DFT results

compound; case; method; remark; Zn 1s XPS binding energy shift (initial-state approximation) referenced to the mean of all Zn sites in the defect-free film [eV]; initial-state ΔBE(Zn 1s) vs. the same atom without the defect [eV]
a-In–Ga–Zn–O with cation ratio In:Ga:Zn = 2:1:3; "Zn atom (bonded to 5 O; to 4 O without the defect; 3.82 Å from the defect) at an O vacancy (charge 0; the missing O was bonded to 1 In, 1 Ga and 2 Zn; nearest metals Zn at 1.7 Å, In at 1.7 Å, Ga at 2.0 Å, Zn at 2.4 Å and Zn at 3.5 Å)"; r2SCAN; "not checked against measurements; a learned potential made the glass; it may ionize in a larger cell; includes a lasting rearrangement of the glass; with the core hole its sign may differ"; -0.45; -0.48
a-In–Ga–Zn–O with cation ratio In:Ga:Zn = 1:3:2; "Zn atom (bonded to 4 O; 2.58 Å from the defect) at interstitial H (charge +1; as a hydroxyl; nearest metals Ga at 2.4 Å, Zn at 2.6 Å, In at 2.6 Å, Ga at 2.7 Å and Zn at 2.9 Å)"; r2SCAN; "not checked against measurements; a learned potential made the glass; without the cell's charged background, about 0.2 eV higher per unit of positive charge; with the core hole its sign may differ"; 0.13; 0.10